DFT results

At the HSE06 hybrid DFT level, V_Ga–F_N in GaN (gallium nitride) (charge 0, spin 1/2, about C1 symmetry, nucleus: Ga with 4 N at 1.92 to 1.95 Å, 1.92 Å from the atom with the most spin) shows a quadrupole coupling eQVzz/h of ⁶⁹Ga of -10.5 MHz, a field-gradient asymmetry η of 0.76, a net spin on the atom (in its Voronoi cell) of -0.004 electrons, a net s spin on the atom (in its PAW sphere) of -0.006 electrons, a net p spin on the atom (in its PAW sphere) of -0.011 electrons and a net d spin on the atom (in its PAW sphere) of 0.010 electrons.

According to DD-PBE0 on HSE06 geometries, N_O–F_O in beta-gallium oxide (charge +1, spin 1/2, on the O site with 3 Ga at a mean 1.91 Å and the O site with 3 Ga at a mean 1.87 Å, about C1 symmetry, nucleus: Ga with 1 N at 1.93 Å and 4 O at 1.94 to 2.08 Å, 1.93 Å from the atom with the most spin) (remark: the sign means little, as η is near 1) has a quadrupole coupling eQVzz/h of ⁶⁹Ga of -38.5 MHz.